Simulation summary

crystal; symmetry; system; functional; remark; result
atomic N adsorbed on α-cristobalite SiO2(101) with 4.9 single silanols per nm²; -; coverage 0.61 per nm²; HSE06-D3//r2SCAN+rVV10; "the same calculation in r2SCAN+rVV10 missed its lab check; at best metastable, as a reacted form is lower in r2SCAN+rVV10; a bond of the surface opens"; "E_ads (negative for stable adsorption) -0.33 eV; adsorption energy referenced to half a gas-phase N2 molecule 4.58 eV"
orthorhombic iridium monosilicide; -; -; DFT-HSE06; "not checked against measurements; the lattice has imaginary phonons at 295 K in one or more functionals"; "total Fermi surface area, summed over both spins 17.2 Å⁻²; vF (Fermi-surface average) 6.29 ×10⁵ m/s; DOS at EF 0.247 states/(eV atom)"
addition reaction MoOF4 + SiH4 → Mo(SiH3)(OH)F4 in the gas phase; -; -; r2SCAN-D4//ωB97X-D3(BJ); not checked against measurements; 298 K activation enthalpy for the singlet channel measured from the separated-reactant asymptote 206.8 kJ/mol
cadmium(II) sulfide (CdS); P6_3mc; extrinsic (extra-plane) stacking fault on (0001); LDA on r2SCAN geometries; not checked against measurements; planar fault energy 6.9 mJ/m²
bare W(110); -; "reaction [C4H10N]* + MoCl5 → Cl* + [C4H10N]MoCl4 at a full inhibitor layer of butylamine (bound by BuNH2 → C4H10N* + ½ H2; 6.1 per nm²), 1.48 nm² cell, gas at 10 Pa"; transition-state theory on rev-vdW-DF2//r2SCAN+rVV10; "not checked against measurements; each molecule is taken to wait as the bound ion; from a constrained structure, not a true saddle; the adsorbed precursor is ionized, so this holds only at about one per cell; the top may be a constrained point on the way into the layer; with estimated vibrations"; "activation energy of the reaction from the adsorbed state, from the local Arrhenius slope at 400 °C 2.04 eV; common logarithm of the forward reaction rate coefficient (per second, from the adsorbed state) at 400 °C -3.1"
amorphous InGaZnO4; -; "Zn atom (neighbours O at 1.93, 1.97, 2.05 and 2.11 Å; H at 1.73 Å; nearest metal In at 3.16 Å; 1.73 Å from the defect) at interstitial H (charge 0; as H on metal; nearest metals Zn at 1.7 Å, Zn at 2.7 Å, Zn at 2.8 Å, Ga at 2.9 Å and Zn at 3.0 Å)"; DFT-r2SCAN; "a learned potential made the glass; the isotropic part lacks core polarization; this form is never the stable one in HSE06"; "isotropic part of the ⁶⁷Zn hyperfine interaction -4.2 MHz; principal ⁶⁷Zn hyperfine coupling constant of smallest magnitude -7.3 MHz; intermediate-magnitude principal value of the ⁶⁷Zn hyperfine tensor 17.6 MHz; ⁶⁷Zn HFC tensor principal value of greatest magnitude -22.7 MHz"
gas-phase reaction Hf(CH3)2Cp2 + SiH3NHSiH3 → Hf(N(SiH3)2)(CH3)Cp2 + CH4; -; "second reactant: a molecular model of an imide bridge; surface modeled: silicon nitride"; ωB97M-V//ωB97X-D3(BJ); not checked against measurements; "ΔH of reaction at 298 K -122.5 kJ/mol; ΔG_rxn (100 °C, 1 bar) -101.6 kJ/mol; ΔG_rxn (200 °C, 1 bar) -95.8 kJ/mol; ΔG_rxn (300 °C, 1 bar) -89.8 kJ/mol; ΔG_rxn (400 °C, 1 bar) -83.6 kJ/mol"
initially bare bixbyite Y2O3(111), after adsorbing 6.2 HCl per nm²; -; removal of one surface atom as YCl3(g), 1.94 nm² cell; HSE06//r2SCAN+rVV10; "not checked against measurements; a rebuilt layer, which a real surface needn't reach; an upper bound"; removal energy at the easiest site found, with any ligands taken from the surface 5.02 eV
step MoF6* + Si* → MoF5* + SiF* on Mo(110) with a preadsorbed Si coverage of 10.7 nm⁻²; -; slab area 1.12 × 10⁻¹⁴ cm² per cell; harmonic transition-state theory on rev-vdW-DF2; "this method missed its lab check on clean surfaces' barriers; the surface itself rearranges; an adsorbed state may be short-lived; only an estimate, as no saddle converged; may be too fast, as any rise to the separated fragments isn't counted; further bonds break past the saddle"; "common logarithm of the rate constant of the forward reaction in s⁻¹ per site, at 200 °C and unit coverages 6.7; common logarithm of the rate constant of the forward reaction in s⁻¹ per site, at 300 °C and unit coverages 7.7; common logarithm of the rate constant of the forward reaction in s⁻¹ per site, at 400 °C and unit coverages 8.5"
C; Fd-3m; Cu on C's site; DD-RSH-CAM; "less sure for a partly filled d or f shell; a charge may not be stable; this method missed its lab check"; "ε(2+/1+) − Ev 0.17 eV; Ec − ε(2+/1+) 5.38 eV"
amorphous HfO2 on an amorphous In3GaZn2O8 substrate; -; "Zn atom (bonded to 3 O at 1.90 to 1.98 Å and 1 F at 1.99 Å; bonded to the added F; 1.4 Å into the amorphous In3GaZn2O8 from the interface) at an O vacancy with added F (charge +1; 0.6 Å into the amorphous In3GaZn2O8 from the interface) in a stack"; r2SCAN ΔSCF on HSE06 geometries; "atoms' shifts narrowly missed their lab check; one small model of the interface; includes a wider rearrangement of the stack"; EB − ⟨EB⟩ for Zn 2p (average taken inside the amorphous In3GaZn2O8 without the defect) 0.46 eV
gas-phase reaction W(N2)⁻ → W⁻ + N2; -; -; ωB97M-V//ωB97X-D3(BJ); "not checked against measurements; includes a large, rough spin-orbit shift; a ground state's spin is unsure; spin-contaminated"; ΔE of dissociation at 0 K 0.45 eV
monoclinic hafnium dioxide; -; hafnium vacancy, charge -1, spin 1/2, about C1 symmetry, nucleus: Hf with 7 O at 2.02 to 2.26 Å, 3.1 Å from the atom with the most spin; DFT-HSE06; "the state is in doubt; the isotropic part lacks core polarization"; "Hf-177 isotropic HFCC -5.22 MHz; ¹⁷⁷Hf dipolar HFC A_dip (A∥ = A_iso + 2A_dip) 0.54 MHz"
an isolated pair of neutral Mo and Ir atoms; -; lowest electronic state found, head-on collision, by centre-of-mass energy; scalar-relativistic Hartree-Fock; not checked against measurements; "minimum internuclear distance at a collision energy of 300 eV 0.955 Å; minimum internuclear distance at a collision energy of 1000 eV 0.724 Å; minimum internuclear distance at a collision energy of 3000 eV 0.530 Å"
diamond cubic Si; Fd-3m; C on Si's site next to a vacancy of Si, charge -1, spin 1/2, about Cs symmetry; DFT-HSE06; -; "total net spin on carbon atoms 0.02 electrons; total net spin on silicon atoms 0.98 electrons"
bare Ru(0001) surface; -; "reaction Hf(OtBu)4 → C16H35HfO4* + H* (by C-H scission; Hf(OtBu)4 = tetrakis(tert-butoxo)hafnium) at a full inhibitor layer of aniline (bound by aniline → C6H6N* + ½ H2; 1.9 per nm²), 1.57 nm² supercell, gas pressure 10 Pa"; transition-state theory on optB88-vdW//r2SCAN+rVV10; "not checked against measurements; assumes that the H is carried off; with estimated vibrations"; "log₁₀ of the net reaction rate per surface site (s⁻¹) at 150 °C, side reactions ignored -1.6; log₁₀ of the net reaction rate per surface site (s⁻¹) at 250 °C, side reactions ignored -2.0; log₁₀ of the net reaction rate per surface site (s⁻¹) at 350 °C, side reactions ignored -2.6"
β-trisilicon tetranitride; P6_3/m; iron interstitial, spin-polarized, total moment 2 μB at charge state 0 and 3 μB at charge state -1, not the lowest-energy structure but a metastable one at charge state 0; HISS; "a lower electronic state was found; such barriers missed their lab check, and real ones can be far lower"; ΔEb for h⁺ capture (Marcus), initial charge state -1 1.32 eV
hydroxylated (0001) surface of hexagonal La2O3 with 10.0 OH groups per nm²; -; "surface O atom (bonded to 4 La; 3.4 Å below the adsorbate-free surface's top heavy atom) beside the adsorbed product of the step O-H* + MoO2Cl2 → O-MoO2Cl* + HCl, adsorbed at an areal density of 0.83/nm²"; PBEsol ΔSCF on r2SCAN+rVV10 geometries; "its lab check passed, but had no case like this; one of several forms of this termination; the surface is metastable, as it has a lower form; the substrate's O line converged slowly; the product may have lower forms; a little less sure, as it converged slowly"; O 1s relative binding energy (substrate line set to zero) -0.57 eV
the gas-phase dissociation NbF5(OH2)⁻ → NbF5⁻ + H2O; -; -; ωB97M-V//ωB97X-D3(BJ); not checked against measurements; ΔE of dissociation at 0 K 0.52 eV
4H-carborundum; -; phosphorus atom occupying a silicon lattice site adjacent to a hydrogen interstitial, Si_h site, net magnetic moment 1 μB at q = +1 and 0 μB at q = 0, not the lowest-energy form but a metastable one at q = 0; DFT-HSE06; "one charge is never the lowest (negative U); such barriers missed their lab check, and real ones can be far lower"; "Marcus activation energy for electron capture by the defect in charge state +1 0.68 eV; classical hole capture barrier at charge 0 from the configuration coordinate diagram 0.41 eV; ΔEb for h⁺ capture (Marcus), initial charge state 0 0.34 eV"
gaseous GeH3(NiPr2); -; name: (diisopropylamino)germane; binary-encounter-Bethe (BEB) theory on Hartree-Fock orbitals with an ωB97M-V threshold; not checked against measurements; "peak total electron-impact ionisation cross-section 22.4 Å²; position of the maximum in the electron ionisation cross-section 73 eV"
unsupported 2-cation-layer (001) slab cleaved from ferroelectric o-ZrO2 (Pca21); -; polar c axis, OH⁻ groups added to the positive face and H⁺ ions to the negative face, 1 of each per 27 Å² surface cell; r2SCAN+rVV10; "not checked against measurements; it may have no barrier to the lower form; only metastable"; "layer-resolved ECoN, cation layer 1 from the positive (P+) polar surface 5.3; layer-resolved ECoN, cation layer 2 from the positive (P+) polar surface 5.6"
amorphous Al2O3 surface bearing 7.2 OH groups per nm²; -; (tert-butyl)phosphine adsorbed, 1.11 nm² supercell, gas pressure 10 Pa; transition-state theory on r2SCAN+rVV10; "not checked against measurements; one patch of a glass that a learned potential made; the slab has a lower form"; common logarithm of the fraction of sites occupied by the intact molecule at equilibrium at 250 °C, disregarding reactions -4.9
beta-moly disilicide; -; phosphorus interstitial; DFT-HSE06; this charge state isn't settled; nearest-neighbour distance dNN of P (neighbour: Si), charge -3 2.05 Å